Calculated properties

Q: What does SevenNet-l3i5 (machine-learned potential) give for EuFeGe₃ (space group I4mm, No. 107)?
A: The softest optical mode frequency at q = 0 (negative if unstable) is 76.20 cm-1.

Task: estimate the GGA-PBEsol result for Ir₃Y₂Zn (space group R3̄m, No. 166).
Answer: mean atomic volume 17.4 Å^3/atom

Task: estimate the AM05 result for NiYZn₄ (space group P6̄m2, No. 187).
Answer: N(E) within ~0.2 eV of EF 0.564 states/eV per atom

Task: estimate the HSE result for F₈SiSr₂ (space group C2/m, No. 12) (+3% uniaxial strain along [001], other dimensions held).
Answer: calculated Eg (direct) 8.732 eV, total energy per atom referenced to zero strain 4.929 meV per atom and axial stress under uniaxial loading (tensile positive) 3.483 GPa

Task: estimate the PET-OMat-S (machine-learned potential) result for Li2CdPbBr6 (space group R3) (remark: without LO-TO splitting).
Answer: highest Γ-point phonon frequency 207 cm-1

Q: What does r²SCAN give for Ag₂Ba₃Mg (space group P4/mmm, No. 123) (on the lattice of Ca3MgAg2)?
A: The average nearest-neighbor distance ⟨dNN⟩ is 3.247 Å and the mean radius of the first coordination shell around the barium site is 3.409 Å.

Q: What does r²SCAN give for BeCd3S4 (space group I-42m)?
A: The E_form is -0.90 eV/atom.

Task: estimate the r²SCAN result for C₃Mg₂ (space group C2/m, No. 12) (+3.6% uniaxial strain along [001], other dimensions held).
Answer: total energy per atom referenced to zero strain 7.289 meV per atom and axial stress under uniaxial loading (tensile positive) 5.850 GPa

Q: What does RS-DDH give for MgO₃Si post-perovskite (space group Cmcm, No. 63) (+1% uniaxial strain along [010])?
A: The calculated bandgap energy is 8.21 eV.
In experiments on unstrained MgO3Si (enstatite, Pbca), the band gap is 8.8 eV (300 K, normal-incidence specular reflectance).

Q: What does GGA-PBEsol give for AlGa₂N₅Sc₂ (space group R3m, No. 160) (at 6 GPa)?
A: The mean atomic volume is 9.6 Å^3/atom.

Q: What does optB88-vdW give for Se₆TiVZr (space group R3, No. 146) (on the lattice of TiZrSnSe6)?
A: The N(E) within ~0.2 eV of EF is 0.672 states/eV per atom, the DOS spin polarization near EF is 81.50 % and the largest on-site spin moment is 1.497 μ_B.

Task: estimate the HSE result for MoSi2-type AlAu₂.
Answer: E_form -0.33 eV/atom
Experimentally, AlAu2 (γ) has a formation enthalpy of -104.7 kJ/mol.

Q: What does AM05 give for Ag₂BaP₂ (space group I4/mmm, No. 139)?
A: The N(E) within ~0.2 eV of EF is 0.323 states/eV per atom.

Q: What does GGA-PBEsol give for IrNaTe₂ (space group P6₃/mmc, No. 194) (remark: without LO-TO splitting)?
A: The highest Γ-point phonon frequency is 185 cm-1.

Q: What does r2SCAN+SOC give for CHf₂ (space group P3̄m1, No. 164)?
A: The mean atomic volume is 16.4 Å^3/atom.

Q: What does r2SCAN+rVV10 give for BrINiSe₆ (space group P1, No. 1) (remark: doubtful)?
A: The conduction-band effective mass is 0.82 mₑ.